Simulation summary

Task: estimate the HSE06 ΔSCF on r²SCAN geometries result for the As(Ga)–Sn(Ga) center in zinc-blende GaAs (F-43m) (charge +1, atom: As with 3 As at 2.46 Å and 3 Ga at 3.09 Å, part of the defect) (remark: such values missed their lab check; one k-point can split like atoms by about 0.3 eV).
Answer: As 3d XPS chemical shift relative to the defect-free host 1.12 eV

Q: What does r²SCAN ΔSCF give for Al(As) in zinc-blende AlAs (F-43m) (charge +4, atom: As with 5 Al at 2.47 to 2.64 Å, 2.6 Å from the defect) (remark: such values missed their lab check; one k-point can split like atoms by about 0.3 eV; less sure, as charge may have moved towards the hole)?
A: The As 3d XPS chemical shift relative to the defect-free host is 1.64 eV and the ΔEB(As 3d) due to final-state effects (vs. the pristine host) is -0.18 eV.

Task: estimate the PBEsol ΔSCF on r²SCAN geometries result for As on B's site next to a vacancy of B in cubic BAs (F-43m) (charge -1, atom: As with 3 B at 2.07 Å, 2.0 Å from the defect) (remark: such values missed their lab check; one k-point can split like atoms by about 0.3 eV).
Answer: As 3d XPS chemical shift relative to the defect-free host -1.65 eV